Computed values

Q: What does HSE06 + one-dimensional multiphonon theory give for a pair made of a N substitutional on O and a vacancy on the O sublattice (NO–VO) in β-Ga2O3 (C2/m, no. 12) (on O bonded to 3 Ga at 1.91 Å on average and O bonded to 4 Ga at 2.01 Å on average, magnetization 0 μB per cell at charge +1 and 1 μB per cell at charge 0, not the lowest-energy form at charge +1) (remark: one charge is never the lowest (negative U); one vibration describes it poorly; the host also self-traps holes; such values missed their lab check badly, and real capture can be far faster)?
A: The σp (direct multiphonon, 300 K, q = 0) is 5.9e-23 cm², the σp (direct multiphonon, 150 K, q = 0) is 3.6e-24 cm², the σp (direct multiphonon, 450 K, q = 0) is 8.1e-22 cm², the Cp (300 K, direct multiphonon capture, defect charge q = 0 before capture) is 3.6e-16 cm³/s and the activation energy of the hole capture cross section near 300 K for charge state 0 is 0.15 eV.

Task: estimate the HSE06 + one-dimensional multiphonon theory result for a Te substitutional on O (TeO) in ZnO (spin-polarized, total moment 0 μB at charge state +2 and 1 μB at charge state +1) (remark: a lower electronic state was found; one vibration describes it poorly; from an extrapolated curve; other routes probably dominate; such values missed their lab check badly, and real capture can be far faster).
Answer: σn (direct multiphonon, 300 K, q = +2) 1.1e-15 cm², σn (direct multiphonon, 150 K, q = +2) 2.6e-15 cm², σn (direct multiphonon, 450 K, q = +2) 6.5e-16 cm², direct multiphonon rate coefficient for electron capture at room temperature into the defect with initial charge q = +2 2.6e-08 cm³/s and activation energy of the electron capture cross-section near 300 K, charge state +2 -0.03 eV